Co₄PtNiAl₂ in #12 | r²SCAN | density of states within about 0.4 eV of the Fermi level 0.778 states/eV per atom | spin polarisation near the Fermi level -60.48 % | largest spin moment on one atom 1.657 μB
Mn2Fe4Ni in R-3m | r²SCAN | bulk modulus 300 GPa
RbGeO₆I in #149, (112̄0) surface plane, 7.6 Å thick film | HSE06 | surface energy 0.84 J/m2
WCo₂Ni in #119, (100) surface plane, 5.3 Å thick film | EAM (force field) | surface energy 2.15 J/m2